crystal; space group; method; result
As4Ba3Ge2; C2/c; r2SCAN+rVV10; computed VBM–CBM gap 0.9 eV
BiNa4Sb3Te8; R-3m; r2SCAN+rVV10; "number of electrons in occupied 5s states per Te atom 1.8; mean energy of the filled tellurium 5s states measured from the valence band edge -10.57 eV; number of electrons in occupied 5p states per Te atom 4.6; mean energy of the filled tellurium 5p states measured from the valence band edge -1.98 eV"